First-principles data

rev-vdW-DF2 run on CHOH/Mo(110) adsorption system (remark: some starts fell apart, so it may be short-lived) finished: net charge of the adsorbed species by Bader analysis = -0.77 e, adsorbate-induced work function change, one adsorbate per 1.12 nm² = -0.24 eV, highest harmonic wavenumber of the adsorbate = 3498 1/cm
rev-vdW-DF2 run on SiClN(CH3)2 on Si-terminated C54-TiSi2(111) finished: net charge of the adsorbed species by Bader analysis = -0.40 e, adsorbate-induced work function change, one adsorbate per 1.36 nm² = -0.58 eV, highest harmonic wavenumber of the adsorbate = 3008 1/cm
rev-vdW-DF2 run on CHCH(CH)O/Ir(211) adsorption system finished: net charge of the adsorbed species by Bader analysis = -0.73 e, adsorbate-induced work function change, one adsorbate per 1.09 nm² = -0.20 eV, highest harmonic wavenumber of the adsorbate = 2961 1/cm
r²SCAN+rVV10 run on SiH2 adsorbed on hydroxylated α-Al2O3(0001), with 15.3 bridging OH per nm², coverage 0.73 per nm², intact finished: net charge of the adsorbed species by Bader partitioning = 0.08 e, ΔE_vac on adsorption = 0.74 eV
rev-vdW-DF2 run on Ta((CH3)3CN) adsorbed at the (110) face of Al3Ta with Al termination finished: net charge of the adsorbed species by Bader analysis = -0.84 e, adsorbate-induced work function change, one adsorbate per 1.4 nm² = -0.20 eV, highest harmonic wavenumber of the adsorbate = 3009 1/cm
r²SCAN+rVV10 run on Te(tBu)2 adsorbed on α-cristobalite SiO2(101) with 4.9 single silanols per nm², coverage 0.61 per nm², intact finished: net charge of the adsorbed species by Bader partitioning = 0.12 e, ΔE_vac on adsorption = -0.63 eV
r²SCAN+rVV10 run on SiMe4 adsorbed on fluorinated monoclinic HfO2(001), with 7.6 bridging F per nm², non-dissociative adsorption, θ = 0.95 nm⁻² (remark: one of several forms of this termination; the surface is metastable, as it has a lower form) finished: net charge of the adsorbed species by Bader partitioning = 0.07 e, ΔE_vac on adsorption = -0.53 eV
rev-vdW-DF2 run on Co(CO)2 adsorbed on the Si-terminated CoSi2(111) surface finished: net charge of the adsorbed species by Bader analysis = -0.48 e, adsorbate-induced work function change, one adsorbate per 1.12 nm² = 0.32 eV, highest harmonic wavenumber of the adsorbate = 2016 1/cm
rev-vdW-DF2 run on CCCC(ads) on Al-terminated CuAl2(001), θ phase finished: net charge of the adsorbed species by Bader analysis = -3.53 e, adsorbate-induced work function change, one adsorbate per 1.46 nm² = 0.31 eV, highest harmonic wavenumber of the adsorbate = 1768 1/cm
rev-vdW-DF2 run on CH2C(C)C(C)CO/Ru(0001) adsorption system finished: net charge of the adsorbed species by Bader analysis = -1.23 e, adsorbate-induced work function change, one adsorbate per 1.02 nm² = -0.09 eV, highest harmonic wavenumber of the adsorbate = 3118 1/cm
rev-vdW-DF2 run on CH2CHCH/Cu(111) adsorption system finished: net charge of the adsorbed species by Bader analysis = -0.58 e, adsorbate-induced work function change, one adsorbate per 0.9 nm² = -0.57 eV, highest harmonic wavenumber of the adsorbate = 3020 1/cm
r²SCAN+rVV10 run on Zr(NEtMe)4 adsorbed on bare MgO(100), non-dissociative adsorption, θ = 0.71 nm⁻² finished: net charge of the adsorbed species by Bader partitioning = -0.25 e, ΔE_vac on adsorption = -0.08 eV
r²SCAN+rVV10 run on Ru(EtCp)2 adsorbed on bare RuAl(110), non-dissociative adsorption, θ = 1.00 nm⁻² (remark: partly dissociated, with a bond stretched by over 18%; at best metastable, as a reacted form is lower in r2SCAN+rVV10) finished: net charge of the adsorbed species by Bader partitioning = -1.16 e, work function shift upon adsorption = -1.65 eV
r²SCAN+rVV10 run on Si2Cl6/Ge(100)-p(2×2), clean surface with buckled dimers, non-dissociative adsorption, θ = 0.78 nm⁻² (remark: at best metastable, as a reacted form is lower in r2SCAN+rVV10) finished: net charge of the adsorbed species by Bader partitioning = -0.57 e, ΔE_vac on adsorption = 0.52 eV
r²SCAN+rVV10 run on pyridine adsorbed on β-Si3N4(0001) with 6.0 F and 6.0 NH per nm², coverage 0.67 per nm², intact finished: net charge of the adsorbed species by Bader partitioning = 0.04 e, ΔE_vac on adsorption = -0.40 eV
rev-vdW-DF2 run on SiICH3 adsorbed on the Si-terminated TaSi2(10-12) surface (remark: some starts fell apart, so it may be short-lived) finished: net charge of the adsorbed species by Bader analysis = -0.14 e, adsorbate-induced work function change, one adsorbate per 1.53 nm² = -0.43 eV, highest harmonic wavenumber of the adsorbate = 3034 1/cm